First-principles data

formula  symmetry  functional  result
monoclinic PbGeS2  P2_1/m  vdW-DF3-opt2  density 6.07 g/cm³; energy above competing phases 51 meV/atom
tetragonal BaSbO2Cl  P4/nmm  r2SCAN+rVV10  density 5.49 g/cm³; energy above competing phases 168 meV/atom; cohesive energy 4.63 eV/atom